Simulation summary

When InSiO3 (space group No. 162) is calculated with DFT (r2SCAN), the volume per atom is 14 Å³/atom. We ran DFT-PBEsol on μ-phase Ta6Ni7 and found that its volume per atom is 13 Å³/atom.